Computed values

alpha-GaN, As-Ca pair (AsN–CaGa), lowest-energy configuration for each charge state
functional: HSE
remark: not checked against measurements
lowest principal value of the elastic dipole (positive if it expands the crystal) (charge +2, Fermi level at the valence band top): 21.7 eV
middle principal value of the elastic dipole (positive if it expands the crystal) (charge +2, Fermi level at the valence band top): 30.4 eV
highest principal value of the elastic dipole (positive if it expands the crystal) (charge +2, Fermi level at the valence band top): 42.4 eV

β-Ga2O3 in C2/m, In on Ga's site next to a vacancy of Ga, charge -2, spin 1/2, on the Ga site with 4 O at a mean 1.84 Å and the Ga site with 6 O at a mean 2.00 Å, about Cs symmetry, nucleus: Ga with 6 O at 1.87 to 2.19 Å, part of the defect, 6.53 Å from the atom with the most spin
functional: HSE
remark: the isotropic part lacks core polarization
isotropic ⁶⁹Ga hyperfine coupling a: -0.60 MHz
axial ⁶⁹Ga hyperfine coupling b (A∥ = a + 2b): 0.08 MHz